First-principles data

With r²SCAN, we obtain for hexagonal lanthanum oxide a thermal pressure coefficient along the a axis at room temperature of 5.1 MPa/K, a compressive thermal stress along b per unit temperature rise in a fixed cell at room temperature of 5.1 MPa/K and a thermal pressure slope ∂Pth/∂T along c at room temperature of 4.2 MPa/K.